Calculated properties

At the r²SCAN+U with independent particles and G0W0's gap, where absorption reaches 1 per μm level, rhombohedral MoO3 (R3c) (gap: G0W0, wavelength: 193, thickness: 500) (remark: by direct transitions alone, 0.15 eV above the indirect gap) shows a photon energy at which the absorption coefficient reaches 1 μm⁻¹ of 4.06 eV.
According to r²SCAN with independent particles and HSE06's gap, where absorption reaches 1 per μm, Bi8SiF6 (C2/c) (gap: HSE06, wavelength: 193, thickness: 500) (remark: by direct transitions alone, 0.24 eV above the indirect gap) has a photon energy at which the absorption coefficient reaches 1 μm⁻¹ of 0.76 eV.
According to r²SCAN+U with independent particles and r²SCAN+U's gap, where absorption reaches 1 per μm, rhombohedral FeGaRh2O6 (R3) (remark: by direct transitions alone, 0.08 eV above the indirect gap) has a photon energy at which the absorption coefficient reaches 1 μm⁻¹ of 1.37 eV.
At the r²SCAN+rVV10 with independent particles and HSE06's gap, where absorption reaches 1 per μm level, trigonal Li2CaSi4S4 (P-3m1) shows a photon energy at which the absorption coefficient reaches 1 μm⁻¹ of 1.61 eV.
According to an independent-particle absorption spectrum (r²SCAN+rVV10, shifted to HSE06's gap), tetragonal InGaTe5 (I-4) has a photon energy at which the absorption coefficient reaches 1 μm⁻¹ of 1.59 eV, an IPA birefringence Δn(0) in the static limit of 0.721, a variation of the optical absorption onset with polarisation of 0.37 eV, a n(0) (IPA) of 3.59, a high-frequency dielectric constant ε_∞ in the independent-particle approximation of 12.92 and a maximum theoretical power conversion efficiency (PCE) of a solar absorber layer 50 nm thick of 17.7 %.
At the r²SCAN with independent particles and HSE06's gap, where absorption reaches 1 per μm level, trigonal LiLaGaNbN4 (P31) (remark: by direct transitions alone, 0.36 eV above the indirect gap) shows a photon energy at which the absorption coefficient reaches 1 μm⁻¹ of 3.85 eV.
According to r²SCAN+rVV10 with independent particles and HSE06's gap, where absorption reaches 1 per μm, orthorhombic Cd2GeAs4 (Pnma) (remark: by direct transitions alone, 0.28 eV above the indirect gap) has a photon energy at which the absorption coefficient reaches 1 μm⁻¹ of 1.03 eV.
At the r²SCAN with independent particles and HSE06's gap, where absorption reaches 1 per μm level, GaAl5Te9 (Cm) (gap: HSE06, wavelength: 589, thickness: 500) (remark: by direct transitions alone, 0.28 eV above the indirect gap) shows a photon energy at which the absorption coefficient reaches 1 μm⁻¹ of 1.65 eV.
At the r²SCAN+U with independent particles and r²SCAN+U's gap, where absorption reaches 1 per μm level, GdFeO3-type LaTiO3 (remark: by direct transitions alone, 0.27 eV above the indirect gap) shows a photon energy at which the absorption coefficient reaches 1 μm⁻¹ of 1.31 eV.
At the r²SCAN+rVV10 with independent particles and HSE06's gap, where absorption reaches 1 per μm level, trigonal ordered In0.5Al0.5TeI0.5Cl0.5 (P3m1) (remark: 0.50 eV above the gap) shows a photon energy at which the absorption coefficient reaches 1 μm⁻¹ of 2.66 eV.
According to r²SCAN with independent particles and HSE06's gap, where absorption reaches 1 per μm, orthorhombic Pb4Lu2O7 (Iba2) (remark: by direct transitions alone, 0.17 eV above the indirect gap) has a photon energy at which the absorption coefficient reaches 1 μm⁻¹ of 3.51 eV.
At the r²SCAN+U with independent particles and r²SCAN+U's gap, where absorption reaches 1 per μm level, La3TaV2O9 (P21/c) (gap: own, wavelength: 589, thickness: 50) shows a photon energy at which the absorption coefficient reaches 1 μm⁻¹ of 1.58 eV.
According to r²SCAN+U with independent particles and r²SCAN+U's gap, where absorption reaches 1 per μm, Cu3VO4 (I-42m) (remark: by direct transitions alone, 0.64 eV above the indirect gap) has a photon energy at which the absorption coefficient reaches 1 μm⁻¹ of 1.05 eV.
According to r²SCAN with independent particles and HSE06's gap, where absorption reaches 1 per μm, YTa2O5N (Pc) (gap: HSE06, wavelength: 589, thickness: 500) has a photon energy at which the absorption coefficient reaches 1 μm⁻¹ of 4.47 eV.
According to r²SCAN+rVV10 with independent particles and HSE06's gap, where absorption reaches 1 per μm, monoclinic LiCuB3N3I2 (P2) has a photon energy at which the absorption coefficient reaches 1 μm⁻¹ of 4.28 eV.
At the an independent-particle absorption spectrum (r²SCAN, shifted to HSE06's gap) level, triclinic Cs11BaYZr5As12 (P1) shows a photon energy at which the absorption coefficient reaches 1 μm⁻¹ of 1.49 eV, an IPA birefringence Δn(0) in the static limit of 0.551, a variation of the optical absorption onset with polarisation of 0.44 eV, a n(0) (IPA) of 2.50, a high-frequency dielectric constant ε_∞ in the independent-particle approximation of 6.26 and a maximum theoretical power conversion efficiency (PCE) of a solar absorber layer 100 nm thick of 23.3 %.